Simulation summary

According to GGA-PBEsol, diffusion of the interstitial N along the Σ7 (321)[-111] symmetric tilt grain boundary in CsCl-type NiAl (remark: not checked against measurements) has a segregation energy referenced to the identical defect in bulk NiAl (negative values favor segregation) of -1.09 eV.